1. rock-salt InTe, uniaxial [111] strain of -1%: PBEsol (remark: without LO-TO splitting) ω_max(Γ) 90 cm^-1
2. TiZr2S3H3I3 (space group Cm): MACE-MPA-0+D3(BJ) (machine-learned potential) E_form -1.13 eV per atom